First-principles data

formula  theory  remark  result
LaBO3 (100) [Pnma] covered by SiO2 (10-10) [P3_221]  r2SCAN+rVV10 with HSE06 band edges  -  valence band offset (SiO2 relative to LaBO3) -0.778 eV; conduction band offset (SiO2 relative to LaBO3) 0.352 eV
K2Se (111) [Fm-3m] covered by GaGeTe (0001) [R-3m]  r2SCAN+rVV10 with HSE06 band edges  -  valence band offset (GaGeTe relative to K2Se) -0.168 eV; conduction band offset (GaGeTe relative to K2Se) -2.32 eV
Cmc21 MoP2(010) on Pmn21 AgCu2PS4(110)  r2SCAN+rVV10  this method failed a lab check: work of separation  interface separation energy 0.474 J m-2
F-43m ZnS(110) on Cm AlGa3N4(010) [wurtzite (11-20)], fit 2  r2SCAN+rVV10  -  interface separation energy 0.695 J m-2; smallest cross-interface atomic separation 1.98 Å; interfacial dipole energy 0.865 eV